Calculations on P63/mmc Zr(10-11) on F-43m BAs(110) with r²SCAN+rVV10 (remark: this method failed a lab check: work of separation) yield a work of separation W_sep of 3.23 J m-2.